Calculated properties

[HSE06 hybrid DFT] SiO2-on-Si3N4 structure, added Se atom (bonded to 2 Si at 2.16 to 2.31 Å with an angle of 95°; 4.2 Å into the amorphous Si3N4 from the interface) at an N dangling bond (backed by two Si) with Se in place of the N (charge +1; spin moment 1 μB; 4.2 Å into the amorphous Si3N4 from the interface) in a stack (remark: one small model of the interface): intrinsic-atomic-orbital (IAO) charge of Se (ground state) = 0.09 e